First-principles data

Within HSE06, Al4AsB2N4P (Cm) is found to have a calculated smallest direct gap of 1.918 eV.
Within MACE-MPA-0 (machine-learned potential), BaLu2Se3 (P-3m1) is found to have a lowest optical phonon at the zone centre (negative if imaginary) of 60.92 cm⁻¹.